{"compound": "Ca8PdIn2", "space_group": "C2/m, no. 12", "method": "DFT-r2SCAN", "CIELAB lightness L*": 79, "CIELAB a* (+ red, − green)": 0.00, "b* value": 4, "colour coordinate C* (CIELAB)": 4}
{"compound": "Sr2SnGeN", "space_group": "P2_1/m, no. 11", "method": "r2SCAN+rVV10", "spectral width of the hyperbolic regime [eV]": 0.42, "average interband dielectric loss factor ε″ over the 800–2500 nm band": 5.1}